- amorphous InGaZnO4 (cooled at 3 K/ps), Zn atom (bonded to 4 O at 1.89 to 2.04 Å), defect-free, quenched sample 5: r2SCAN meta-GGA (remark: such values missed their lab check; a learned potential made the glass) quadrupole coupling C_Q of ⁶⁷Zn 17.6 MHz, field-gradient asymmetry η 0.86